Sr5Zr3F22(0 1 1) (space group P2_12_12), top layer 2 F, then F and F, from the bulk band edges; HSE06; ionisation energy 9.97 eV
Zr3O3N2 (space group Cmcm), Ni on the Zr site, site 4c at 0 0.19 0.25; HSE06 (remark: further charges may be stable); ε(+/-) − Ev 0.56 eV; Ec − ε(+/-) 3.52 eV; ε(-/2-) − Ev 1.16 eV; Ec − ε(-/2-) 2.92 eV; ε(2-/3-) − Ev 4.07 eV; Ec − ε(2-/3-) 0.01 eV
type-II clathrate Ge, neutral monovacancy, site 96g at 0.07 0.07 0.37, Ge-rich; r2SCAN; E_form 3.64 eV; vs experimental value: Ge (diamond cubic, Fd-3m): vacancy formation energy = 2 eV (approximate, charged vacancies, quenching)
Ba2Sn3O8 (space group C2/m), Sn-on-Ba antisite defect; HSE06 (remark: further charges may be stable); ε(2+/0) − Ev 1.66 eV; Ec − ε(2+/0) 2.20 eV
pyrite-type MnSe2(1 0 0), top layer Se, then Mn, from the bulk band edges; r2SCAN; CBM depth below vacuum 4.11 eV
corundum Al2O3, diffusion of interstitial Si, net charge 0; HSE06 (remark: this method missed its lab check); migration barrier in the (0 0 1) plane 2.21 eV
SrCu2S2(2 1 0) (space group Pnma), top layer Cu, then Cu and Sr; r2SCAN; surface energy per unit area 0.62 J m⁻²
CdZnGe2P4 (space group I-4), vanadium on the Zn site; r2SCAN with HSE06 band edges (remark: further charges may be stable); ε(+/0) − Ev 0.89 eV; Ec − ε(+/0) 0.96 eV; ε(0/-) − Ev 1.74 eV; Ec − ε(0/-) 0.11 eV
Ta0.75Nb2.25B2 (space group P4/mbm), random alloy; r2SCAN; cell volume per atom 12.7 Å³ per atom
V0.75Pd0.25F3 (space group C2/c), random solid solution; r2SCAN+U; ΔH_mix -8.8 meV per atom; interaction parameter Ω -0.188 eV per shared site; ρ_calc 3.96 g/cm3; departure of the cell volume from Vegard's law (positive if larger) 1.1 %
PbSe(1 1 1) (space group Cmcm), top layer PbSe, then PbSe; r2SCAN+rVV10; surface energy per unit area 0.39 J m⁻²
TlOBr (space group Pmmn); r2SCAN+rVV10; E_hull 0.0 meV per atom; energy of cohesion 2.96 eV atom⁻¹; ρ_calc 7.27 g/cm3; formation enthalpy with spin-orbit coupling -0.701 eV atom⁻¹